Formula; System; Method; Remark; Result
β-Si3N4; complex formed by a N monovacancy and a Hf atom occupying a Si lattice site (VN–HfSi), N site surrounded by 3 Si atoms averaging 1.74 Å away, m_tot(q = -1) = 0 μB, m_tot(q = -2) = 1 μB, q = -1 not in its ground-state configuration; HISS; such values missed their lab check; "structural relaxation energy of the q = -1 state from the atomic positions of the q = -2 state 0.69 eV; Huang–Rhys factor in charge state -1, starting from the geometry of charge state -2 13; effective phonon frequency ħΩ for charge state -1 in the -1/-2 configuration coordinate diagram 43 meV; structural relaxation energy of the q = -2 state from the atomic positions of the q = -1 state 0.67 eV; Huang–Rhys factor in charge state -2, starting from the geometry of charge state -1 13; effective phonon frequency ħΩ for charge state -2 in the -1/-2 configuration coordinate diagram 42 meV"
silicon-rich amorphous SiN:H network in which H makes up 13% of the atoms (Si52N56H16 cell); reaction Si-H + H2 → Si-H + H2 of one molecule with one Si-H bond, typical Si–H bond of 1.46 Å, attacked Si: 1 H, 2 N, 1 Si, leaving H: 1 Si; transition-state theory on r²SCAN+rVV10; "not checked against measurements; the glass is a bond-switching model; other bonds change too; no tunnelling or back reaction"; "base-10 logarithm of the ZPE-inclusive rate prefactor in s⁻¹ at 25 °C 12.2; log10(k/s⁻¹) at 400 °C, with the molecule already next to the bond -7.7; reaction rate per bond at 400 °C in equilibrium with a gas reservoir at 1 bar (log10 of the value in s⁻¹) -13.8; base-10 logarithm of the ZPE-inclusive rate prefactor in s⁻¹ at 400 °C 11.8; log10(k/s⁻¹) at 900 °C, with the molecule already next to the bond 0.4; reaction rate per bond at 900 °C in equilibrium with a gas reservoir at 1 bar (log10 of the value in s⁻¹) -5.1"